crystal	case	theory	remark	result
COOH(ads) on CO-precovered Ru(0001) with a CO areal density of 5.9 × 10^14 cm⁻²	slab cell with a surface area of 1.02 nm²	optB88-vdW//rev-vdW-DF2	the same calculation in rev-vdW-DF2 missed its lab check on clean surfaces	energy of formation from H2O(g), CH4(g) and H2(g) 0.92 eV; E_ads − E_ads(clean surface), positive if weaker -0.04 eV
indium interstitial near the heterointerface of an amorphous HfO2 film on amorphous In3GaZn2O8	0.5 Å into the amorphous HfO2 from interface 1, bonded to 5 O at charge +3, bonded to 5 O + 1 Zn at charge +1, Fermi level at the VBM of amorphous In3GaZn2O8, against tetragonal In	HISS	one site in one model; includes a wider rearrangement of the stack; not converged with the cell's size; a hybrid's energy for a metal is a doubtful reference; not checked against measurements	formation energy (q = +1) -0.62 eV
an O vacancy near the interface of HfO2/SiO2 on Si(001) (model 2)	1.6 Å into the amorphous SiO2 from interface 3, the second interface of SiO2 with HfO2, at a site bonded to 1 Hf + 2 Si, Fermi level at the VBM of Si, against O2 molecules	DFT-r2SCAN	one site in one model; the defect moves or rebonds away from this site; not converged with the cell's size; not checked against measurements	formation energy (q = +2) 7.05 eV
F on O's site in amorphous Ga-Zn oxide (Ga:Zn = 1:2)	mean over sites, Fermi level at the conduction band minimum, against ½F2 and ½O2	DFT-HSE06	a learned potential made the glass; not checked against measurements	defect formation energy, q = +1 -0.47 eV